compound, space group, case, functional, result
Mg6Te5Se, "C2/m, No. 12", -2.4% axial strain in the [010] direction, HSE06, longest distance from Mg to its first shell of neighbours 3.056 Å; mean transverse strain 0.559 %
Sr4Ca4Mg3Ag, "P1, No. 1", -, r²SCAN, longest distance from Mg to its first shell of neighbours 3.890 Å
MgLaLuO4, "Aem2, No. 39", under 2 GPa, r²SCAN, longest distance from Mg to its first shell of neighbours 2.058 Å; change in volume -1.391 %
Mg3Pt3Zn2, Immm, -, r²SCAN, longest distance from Mg to its first shell of neighbours 2.910 Å
Mg2PbZnTe4, Pm, +0.5% uniaxial strain along [100], r²SCAN, longest distance from Mg to its first shell of neighbours 2.954 Å; mean transverse strain -0.115 %
alpha-magnesium sesquicarbide, -, under biaxial strain of +2% in the (001) plane, HSE06, longest distance from Mg to its first shell of neighbours 2.530 Å; strain normal to the (001) plane -1.439 %
Mg4CdZnS6, "P2/m, No. 10", under 4 GPa, HSE06, longest distance from Mg to its first shell of neighbours 2.596 Å; change in volume -4.340 %
Mg3Zn3S5Se, "P1, No. 1", +2.4% axial strain in the [100] direction, HSE06, longest distance from Mg to its first shell of neighbours 2.578 Å; mean transverse strain -0.779 %
Cd3MgS2Te2, "Pmm2, No. 25", -, r²SCAN, longest distance from Mg to its first shell of neighbours 2.765 Å
LiMgIr4Sn4, "Pmm2, No. 25", under biaxial strain of +1.5% in the (001) plane, r²SCAN, longest distance from Mg to its first shell of neighbours 3.221 Å; strain normal to the (001) plane -1.691 %
MgBeMn2Te4, "Cm, No. 8", +4.5% axial strain in the [010] direction, PBEsol, longest distance from Mg to its first shell of neighbours 2.795 Å; mean transverse strain -1.507 %
ordered MgAs0.5P3.5, "P1, No. 1", -3% axial strain in the [001] direction, HSE06, longest distance from Mg to its first shell of neighbours 2.936 Å; mean transverse strain 0.791 %
MgCdCoAs2O8, "P1, No. 1", under biaxial strain of -0.8% in the (001) plane, PBEsol, longest distance from Mg to its first shell of neighbours 2.150 Å; strain normal to the (001) plane 0.431 %
MgCd2SnO4, "Imm2, No. 44", under 15 GPa, r²SCAN, longest distance from Mg to its first shell of neighbours 1.983 Å; change in volume -26.78 %
MgSnP2O8, "C2/m, No. 12", under biaxial strain of +0.5% in the (010) plane, r²SCAN, longest distance from Mg to its first shell of neighbours 2.210 Å; strain normal to the (010) plane -0.225 %